Computed values

- (110)-oriented Heusler SnTiFe2 surface, terminated by SnTiFe2 over SnTiFe2: DFT (r2SCAN) tensile surface stress averaged over directions 1.5 N/m
- (001)-oriented Al5Rh4Ru surface (space group P4/mmm), terminated by a half layer of Al over Rh, Al and Rh: DFT (r2SCAN) tensile surface stress averaged over directions 2.4 N/m
- (110)-oriented InCo2Zr2 surface (space group P4/mbm), terminated by a half layer of In over Zr: DFT (r2SCAN) tensile surface stress averaged over directions 1.4 N/m
- (110)-oriented C15 Al2La surface, terminated by a half layer of Al over LaAl: DFT (r2SCAN) tensile surface stress averaged over directions 1.0 N/m
- (110)-oriented Ti2ON surface (space group P4/mmm), terminated by Ti2ON over Ti2ON: DFT (r2SCAN) tensile surface stress averaged over directions 5.2 N/m
- (100)-oriented C15 Pt2La surface (space group Fd-3m), terminated by a half layer of La over 2 Pt: DFT (r2SCAN) tensile surface stress averaged over directions 1.4 N/m
- (101)-oriented Pt2Pd2Co surface (space group I4/mmm), terminated by a half layer of Co over Pd: DFT (r2SCAN) tensile surface stress averaged over directions 2.0 N/m
- (112)-oriented Ni2UB2C surface (space group I4/mmm), terminated by B over UNi2C: DFT (r2SCAN) tensile surface stress averaged over directions 1.8 N/m
- delafossite AgAlO2 (space group R-3m), (11-20) surface, ending in AgAlO2 over AgAlO2: DFT (r2SCAN) tensile surface stress averaged over directions 1.1 N/m
- (100)-oriented TiBa2As3 surface (space group Cmcm), terminated by BaAs over TiAs: r2SCAN+rVV10 tensile surface stress averaged over directions 0.7 N/m
- Sr2AlGeP (space group P21/m), (001) surface, ending in Sr over Ge: r2SCAN+rVV10 tensile surface stress averaged over directions -0.3 N/m
- (001)-oriented β-FeB surface (space group Pnma), terminated by FeB over FeB: DFT (r2SCAN) tensile surface stress averaged over directions 3.4 N/m
- (010)-oriented IrLaGe2 surface (space group Cmcm), terminated by Ge over La: DFT (r2SCAN) tensile surface stress averaged over directions 0.1 N/m
- Sc2Rh2Ga3 (space group C2/m), (31-1) surface, ending in Rh over Sc: DFT (r2SCAN) tensile surface stress averaged over directions 1.0 N/m
- (011)-oriented UTe4Br5 surface (space group P-1), terminated by Te over Te, Te (out of Te2Br), Te, Te, TeBr (out of Te2Br), TeBr, Te and 2 Br: r2SCAN+rVV10 tensile surface stress averaged over directions 0.1 N/m
- Sn3Te2S (space group Immm), (001) surface, ending in half a plane of SnS over Sn: r2SCAN+rVV10 tensile surface stress averaged over directions 0.0 N/m